Simulation summary

TaNbS2Se2, free-standing 2D crystal / PBE / vacuum work function: 4.93 eV
WVS4, sheet, +0.8% biaxial strain in its plane / PBE+SOC / vacuum work function: 5.87 eV
MoReS4, free-standing 2D crystal / PBE / vacuum work function: 4.46 eV
WVS2Se2, free-standing 2D crystal, on the lattice of WMoS2Se2 / PBE (remark: doubtful) / vacuum work function: 5.38 eV
Hf2ZrSnSe8, free-standing 2D crystal, +1% biaxial strain in its plane / PBEsol / vacuum work function: 5.77 eV
WZrS4, free-standing 2D crystal, +1% uniaxial strain in its plane, at right angles to a shortest lattice vector / PBEsol / vacuum work function: 6.10 eV
CuSnO2, free-standing 2D crystal, +1% uniaxial strain along a shortest lattice vector / r2SCAN (remark: doubtful) / vacuum work function: 5.30 eV
NbSSe, sheet / PBE (remark: doubtful) / vacuum work function: 5.73 eV
CrTaSe4, free-standing 2D crystal / PBE / vacuum work function: 4.99 eV
HfBiCl, free-standing 2D crystal, +3% biaxial strain in its plane / PW91 (remark: doubtful) / vacuum work function: 3.84 eV
HfSnS2Se2, free-standing 2D crystal, +2% uniaxial strain in its plane, at right angles to a shortest lattice vector / RPBE (remark: doubtful) / vacuum work function: 5.98 eV
Ti2Sn2SSe7, free-standing 2D crystal / r2SCAN / vacuum work function: 5.87 eV